r²SCAN run on rhombohedral Pt2YCa2 [R-3, no. 148] finished: shear elastic modulus = 24 GPa, Young's modulus = 64 GPa
r2SCAN+U+rVV10 run on tetragonal ReCuO4 [I4_1/a, no. 88], (114) facet finished: surface energy σ = 0.34 J/m2
r2SCAN+rVV10 run on hexagonal SnNaN [P6_3mc, no. 186] finished: magnetic moment per atom = 0.00 μB/atom
r²SCAN run on rhombohedral Pd15Ba8B [R3m, no. 160] finished: heat of formation = -0.56 eV per atom